{"compound": "Nb3In2C2", "space_group": "P-3m1", "method": "r2SCAN", "D_calc [g/cm3]": 7.97, "energy above the lowest-energy combination of other phases [meV per atom]": 3, "E_coh [eV per atom]": 6.12, "N(EF) [per eV per atom]": 0.37}
{"compound": "Zr7In3N2", "space_group": "Cmmm", "method": "r2SCAN", "bulk modulus B0 [GPa]": 131}
{"compound": "Mo2SbAs3Te4", "space_group": "P3m1", "method": "HSE06+D3", "V/N [Å3/atom]": 23}
{"compound": "K2PdSi5S12", "space_group": "P4/n", "system": "P_S", "method": "r2SCAN", "room-temperature linewidth of the acceptor emission band [eV]": 0.38}